* tetragonal CoMoTa₂ [P4/mmm, tetragonal]: HSE lowest zone-centre optic mode frequency (negative when imaginary) 89.63 cm⁻¹